Simulation summary

crystal  theory  net QTAIM charge on the adsorbate [e]  adsorption-induced work function change at a coverage of one adsorbate per 0.93 nm² [eV]  harmonic ν_max of the adsorbate [cm⁻¹]
CH3CH(CH3)CH2C(CH3)CH3(ads) on Ru(10-11)  rev-vdW-DF2  -0.19  -0.88  3042